Simulation summary

Crystal & Space group & Method & Calculated band-gap energy [eV] & observed \\
\hline
SrAgP & P63/mmc & PBEsol & 0.21 & - \\
MnO$_6$U$_2$ & I4/mmm, no. 139 & r2SCAN+U & 0.19 & - \\
Ba$_2$HSb & P4/nmm, no. 129 & HSE06 & 1.19 & - \\
KLiF2 & C2/c & r²SCAN & 7.34 & - \\
O$_{11}$Sb$_6$ & P1, no. 1 & r2SCAN+D3 & 2.36 & - \\
F$_4$Pb & I4/mmm, no. 139 & HSE06 & 3.91 & - \\
CuCr2S4 & P21/c & PBE & 0.00 & CuCr2S4 (spinel, Fd-3m): band gap 0 eV (metallic, no gap) \\
LaCo2Pt3 & P6/mmm & PBE & 0.00 & - \\
CN$_4$Si$_2$ & Aea2, no. 41 & HSE06 & 5.77 & - \\
LaF3 & P63/mmc & rev-vdW-DF2 & 5.90 & LaF3 (P-3c1): band gap 10.0 eV (approximate value) \\
CrMnNaO$_4$ & Imma, no. 74 & r2SCAN+U & 1.10 & - \\
NpP & Fm-3m & r2SCAN+rVV10 & 0.00 & - \\
Ga$_2$NiZr & Cmcm, no. 63 & r²SCAN & 0.00 & - \\
F$_7$HfMnRb & Cmcm, no. 63 & r2SCAN+U & 4.92 & - \\
AsCl$_6$Cs$_2$Tl & Fm$\bar{3}$m, no. 225 & HSE06 & 1.82 & - \\
Mg5SeS4 & R3m & r2SCANh & 3.45 & - \\